First-principles data

r²SCAN+rVV10 predicts that the etch step H2O2(g) → H2O (near the surface, with no covalent bond to it) + O (on a further Si and its neighbour Si), with the surface's Si-Si parted (the first reaction of H2O2 near the Si-Si dimer bond of (*Si)2(*SiH)SiH; biaxially strained by +2%) on H/Si(100)-(2×1) with H-Si-Si-H dimers (simulation cell of 1.23 nm²) has a scissile O–O bond length in the transition-state geometry of 1.72 angstrom and a TS imag. freq. (lower limit) of 397 cm⁻¹.